cubic YPdP (space group F-43m) by DFT-LDA => elastic constant C44 45.61 GPa, VRH Poisson's ratio 0.359, longitudinal acoustic velocity (polycrystalline average) 5.288 km s⁻¹, aggregate shear-wave velocity VS 2.483 km s⁻¹, Debye temperature from elastic constants 310.2 K
Mg6SiAl (space group P4/mmm) by DFT (PBEsol) => elastic constant C44 24.88 GPa, VRH Poisson's ratio 0.272, longitudinal acoustic velocity (polycrystalline average) 6.358 km s⁻¹, aggregate shear-wave velocity VS 3.561 km s⁻¹, Debye temperature from elastic constants 436.0 K